ωB97M-V/C-PCM//B3LYP-D4 run on reaction of HF2⁻ with Si(OSiH3)3-GeH3 in water, breaking the Si–Ge bond (cluster model of native-oxide-covered SiGe), associative attack at 1 molar etchant, with 3 more water molecules included explicitly (remark: this method missed its lab check) finished: relative free energy of the product complex (PC) at 25 °C, with the sum of the isolated reactants set to zero = -92.3 kJ mol⁻¹
ωB97M-V/C-PCM//B3LYP-D4 run on silicon nitride Si-N scission by OH⁻ with N(CH3)4⁺ (aqueous, cluster model Si(NHSiH3)3-NH2), reactants plus 3 explicit H2O, preformed etchant complex conc. 1 M, associative mechanism (remark: this method missed its lab check) finished: relative free energy of the product complex (PC) at 25 °C, with the sum of the isolated reactants set to zero = -58.8 kJ mol⁻¹
PBE0-D3(BJ)/SMD//B3LYP-D4 run on silicon nitride wet-etch step in which water, aided by H2SO4, cleaves the Si-N bond of the model cluster Si(OH)3-NH2 in aqueous solution, reactants plus 3 explicit H2O, preformed etchant complex conc. 1 M, associative mechanism (remark: this method missed its lab check) finished: relative free energy of the product complex (PC) at 25 °C, with the sum of the isolated reactants set to zero = -82.6 kJ mol⁻¹
LC-ωPBE-D3(BJ)/SMD//B3LYP-D4 run on the aqueous cleavage of the Si-O bond of Si(OPO(OH)2)(OSiH3)2-OSiH3 (a cluster model of SiO2) by water (helped by H3PO4), 3 further explicit waters, etchant at 1 mol/L, associative path (remark: this method missed its lab check) finished: relative free energy of the product complex (PC) at 25 °C, with the sum of the isolated reactants set to zero = 14.4 kJ mol⁻¹
LC-ωPBE-D3(BJ)/SMD//B3LYP-D4 run on In–P bond cleavage in In(OH)2(H2O)-PH2 (a cluster model of InP) by HF2⁻ in aqueous solution, 3 additional explicit waters, etchant concentration 1 mol/L, via initial coordination of the entering group to the metal (remark: this method missed its lab check; includes the metal's uptake of water; the metal may hold too few waters) finished: relative free energy of the product complex (PC) at 25 °C, with the sum of the isolated reactants set to zero = -2.2 kJ mol⁻¹
LC-ωPBE-D3(BJ)/SMD//B3LYP-D4 run on aqueous-phase Si–O bond scission in the SiO2 cluster model Si(OH)3-OSi(OH)3 by HF in the presence of acetic acid, reactants plus 3 explicit H2O, preformed etchant complex conc. 1 M, associative mechanism (remark: this method missed its lab check) finished: relative free energy of the product complex (PC) at 25 °C, with the sum of the isolated reactants set to zero = 9.9 kJ mol⁻¹
DLPNO-CCSD(T)/CBS//B3LYP-D4 plus ωB97M-V/SMD solvation run on aqueous cleavage of the Si-O bond of Si(OH)3-OCH3 (a cluster model of deposited SiO2) by water, model with 3 extra explicit waters, reacting associatively in pure water (remark: this method missed its lab check) finished: relative free energy of the product complex (PC) at 25 °C, with the sum of the isolated reactants set to zero = 10.6 kJ mol⁻¹
PBE0-D3(BJ)/SMD//B3LYP-D4 run on the aqueous cleavage of the Si-C bond of Si(NH2)3-CH2SiH3 (a cluster model of SiCN) by HF, 3 further explicit waters, etchant at 1 mol/L, associative path (remark: this method missed its lab check) finished: relative free energy of the product complex (PC) at 25 °C, with the sum of the isolated reactants set to zero = -122.9 kJ mol⁻¹